Computed values

With r2SCAN+U, we obtain for Rb2CoO3 in Cmce a mean phonon frequency (Rb) of 85 cm-1, a mean phonon frequency (Co) of 293 cm-1 and a mean phonon frequency (O) of 358 cm-1.